## silicon nitride wet-etch step in which water, aided by H3PO4, cleaves the Si-N bond of the model cluster Si(NHSiH3)2F-NHSiH3 in aqueous solution, associative attack at 1 molar etchant, with 3 more water molecules included explicitly
LC-ωPBE-D3(BJ)/SMD//B3LYP-D4 results
remark: this method missed its lab check
Gibbs energy of the reactant complex relative to the separated reactants (25 °C): 28.4 kJ/mol
Gibbs energy of the first intermediate relative to the separated reactants (adduct, 25 °C): 30.5 kJ/mol
Gibbs energy of the second transition state relative to the separated reactants (2 H transfers, 25 °C): 31.4 kJ/mol
Gibbs energy of the second intermediate relative to the separated reactants (adduct, 25 °C): 4.3 kJ/mol
Gibbs energy of the third transition state relative to the separated reactants (H transfer, 25 °C): 23.8 kJ/mol
Gibbs energy of the third intermediate relative to the separated reactants (adduct, 25 °C): 3.2 kJ/mol

## cleavage of the Ge–Si bond by aqueous OH⁻ in the Ge(GeH3)2(OH)-SiH3 cluster model of SiGe, associative attack at 1 molar etchant, with 3 more water molecules included explicitly
ωB97M-V/SMD//B3LYP-D4 results
remark: this method missed its lab check
Gibbs energy of the reactant complex relative to the separated reactants (25 °C): 14.4 kJ/mol
Gibbs energy of the first transition state relative to the separated reactants (Ge-O forms and H transfer, 25 °C): 31.7 kJ/mol
Gibbs energy of the first intermediate relative to the separated reactants (adduct, 25 °C): 30.7 kJ/mol
Gibbs energy of the second transition state relative to the separated reactants (Ge-Si breaks, 25 °C): 80.2 kJ/mol
Gibbs energy of the second intermediate relative to the separated reactants (with the bond broken and a new group on the center, 25 °C): 75.1 kJ/mol
Gibbs energy of the third transition state relative to the separated reactants (H transfer, 25 °C): 87.9 kJ/mol